## ordered Ta₀.₅Nb₀.₅W₄Mo (space group Cm)
LDA results
remark: doubtful: it includes the strain energy of another functional's geometry
enthalpy of formation: -0.05 eV/atom